DFT results

Task: estimate the r²SCAN result for an ordered W0.75Mo0.25(211) slab in Pm-3n.
Answer: surface energy γ 3.62 J/m2

Q: What does r²SCAN give for the (111) surface of Co5Pt in Cmmm?
A: The surface energy γ is 2.40 J/m2.

Q: What does r²SCAN give for an AgInGaAsS2(001) slab in Imm2 (remark: may be polar)?
A: The surface energy γ is 1.03 J/m2.

Task: estimate the r²SCAN result for the (1-20) surface of Sc4Zr3O12 in P-1.
Answer: surface energy γ 1.11 J/m2

Task: estimate the r²SCAN result for the (113) surface of MgMnS2 in P-4m2.
Answer: surface energy γ 0.82 J/m2

Q: What does r²SCAN+rVV10 give for a NaCa2Y2AsS4(201) slab in C2/m?
A: The surface energy γ is 0.85 J/m2.

Task: estimate the r²SCAN result for a niobium iron antimonide(100) slab in F-43m (no spin).
Answer: surface energy γ 2.41 J/m2

Q: What does r²SCAN give for the (110) surface of Cs2Hf2Ge3Ta2O16 in Cmm2 (remark: may be polar)?
A: The surface energy γ is 0.67 J/m2.

Task: estimate the r²SCAN result for a TiMoC2(100) slab in I41/amd.
Answer: surface energy γ 1.43 J/m2

Task: estimate the r²SCAN+rVV10 result for a Nd2ScInO6(2-1-11) slab in P31m (remark: may be polar).
Answer: surface energy γ 1.52 J/m2

Task: estimate the r²SCAN+D4 result for a zirconium tritelluride(130) slab in Cmcm (remark: perhaps lowered by a distortion).
Answer: surface energy γ 0.13 J/m2

Task: estimate the r²SCAN result for the (01-15) surface of Ca6FeN5 in R3c.
Answer: surface energy γ 0.90 J/m2

Q: What does r²SCAN give for a Mn5Pt7(110) slab in Pmmm?
A: The surface energy γ is 1.95 J/m2.

Task: estimate the r²SCAN+rVV10 result for a WMo2Sb4AsTe2(101) slab in I4/mmm (remark: may be polar).
Answer: surface energy γ 1.29 J/m2

Q: What does r²SCAN+rVV10 give for the (110) surface of CaHf3S6 in I41/amd?
A: The surface energy γ is 0.67 J/m2.

Q: What does r²SCAN give for a Sr6Mg23Zn(100) slab in Fm-3m?
A: The surface energy γ is 0.66 J/m2.

Q: What does r²SCAN+rVV10 give for the (111) surface of Hf2ON2 in P1?
A: The surface energy γ is 1.75 J/m2.

Task: estimate the r²SCAN result for a Gd2Ni2O7(110) slab in Fd-3m (remark: may be polar).
Answer: surface energy γ 1.26 J/m2

Q: What does r²SCAN give for a Hf2Nb9Tc(010) slab in C2/m?
A: The surface energy γ is 2.17 J/m2.

Task: estimate the r²SCAN result for a Li2ZnGa(210) slab in P-43m.
Answer: surface energy γ 0.94 J/m2

Task: estimate the r²SCAN+rVV10 result for a CaSn4Te5(114) slab in I4/mmm.
Answer: surface energy γ 0.38 J/m2

Task: estimate the r²SCAN result for the (112) surface of InBi in P4/mmm.
Answer: surface energy γ 0.15 J/m2

Q: What does r²SCAN give for the (001) surface of Mo2Al2GeSi in P4mm?
A: The surface energy γ is 1.22 J/m2.

Task: estimate the r²SCAN result for a CaAsPO6(11-22) slab in P-6c2.
Answer: surface energy γ 0.86 J/m2

Task: estimate the r²SCAN+rVV10 result for a RbAgCdTe2(111) slab in Pnma (remark: perhaps lowered by a distortion).
Answer: surface energy γ 0.38 J/m2

Task: estimate the r²SCAN result for a C2ON2(211) slab in Pbcn.
Answer: surface energy γ 0.48 J/m2

Q: What does r²SCAN give for a NiRuAl2(111) slab in P4/mmm (no spin)?
A: The surface energy γ is 2.23 J/m2.

Q: What does r²SCAN give for an yttrium sesquicarbide(211) slab in I-43d?
A: The surface energy γ is 1.21 J/m2.

Q: What does r²SCAN give for the (010) surface of CdZnO2 in Pmc21?
A: The surface energy γ is 1.03 J/m2.

Q: What does r²SCAN give for a Ta3Re(103) slab in Immm?
A: The surface energy γ is 3.28 J/m2.

Task: estimate the r²SCAN result for a Fe2NiPd(110) slab in P4/mmm.
Answer: surface energy γ 2.06 J/m2

Task: estimate the r²SCAN result for a ZnBe4Se5(118) slab in I-4m2.
Answer: surface energy γ 0.65 J/m2